Simulation summary

| Compound | Symmetry | System | Theory | Result |
|---|---|---|---|---|
| IrGa2Al6 | P-62m | 193Ir Mössbauer spectrum | r2SCAN | iridium quadrupole splitting Δ 3.73 mm/s; EFG Vzz (Ir) 24.2 ×10²¹ V/m²; (Vxx − Vyy)/Vzz at the Ir site 0.00 |
| Li₂Hg₂IrO₆ | C2/m | 193Ir Mössbauer spectrum | r2SCAN | iridium quadrupole splitting Δ 4.43 mm/s; EFG Vzz (Ir) 28.2 ×10²¹ V/m²; (Vxx − Vyy)/Vzz at the Ir site 0.34 |
| Ba3Au2Si4 | C2/m | 197Au Mössbauer spectrum | r2SCAN | gold quadrupole splitting Δ 4.13 mm/s; EFG Vzz (Au) 38.6 ×10²¹ V/m²; (Vxx − Vyy)/Vzz at the Au site 0.23 |
| MgAgAu₂ | Pmmn | 197Au Mössbauer spectrum | r2SCAN | gold quadrupole splitting Δ -0.70 mm/s; EFG Vzz (Au) -6.62 ×10²¹ V/m²; (Vxx − Vyy)/Vzz at the Au site 0.13 |
| Rh₂IrO₆ | Pnnm | 193Ir Mössbauer spectrum | r2SCAN | iridium quadrupole splitting Δ -4.65 mm/s; EFG Vzz (Ir) -26.9 ×10²¹ V/m²; (Vxx − Vyy)/Vzz at the Ir site 0.88 |
| Mg₂Ir | Cmcm | 193Ir Mössbauer spectrum | r2SCAN | iridium quadrupole splitting Δ -2.95 mm/s; EFG Vzz (Ir) -19.1 ×10²¹ V/m²; (Vxx − Vyy)/Vzz at the Ir site 0.06 |
| Sr₂Cu₄AuAs₃ | P4̄m2 | 197Au Mössbauer spectrum | r2SCAN | gold quadrupole splitting Δ 2.45 mm/s; EFG Vzz (Au) 23.1 ×10²¹ V/m²; (Vxx − Vyy)/Vzz at the Au site 0.00 |
| Sc₂CoAuGa₄ | Amm2 | 197Au Mössbauer spectrum | r2SCAN | gold quadrupole splitting Δ 1.73 mm/s; EFG Vzz (Au) 15.8 ×10²¹ V/m²; (Vxx − Vyy)/Vzz at the Au site 0.45 |